First-principles data

Task: estimate the r2SCAN+rVV10 result for the band of the antisymmetric C-H stretch of CH3 bonded to Si (6 modes per cell) at the reacting site before the step O-SiMe3* + HfCl4 → O-HfCl3* + SiMe3Cl (earlier: SiMe3(NMe2) binds at O-H and loses NMe2 as HNMe2) on α-cristobalite SiO2(101) with 4.9 single silanols per nm² (1.6 nm² cell) (remark: such values missed their lab check in r2SCAN+rVV10).
Answer: lowest harmonic normal-mode frequency within the band 3089 cm-1, highest harmonic frequency in the band 3098 cm-1, ω_harm for an E-field along the surface normal 3097 cm-1 and harmonic vibrational wavenumber for polarisation in the surface plane 3091 cm-1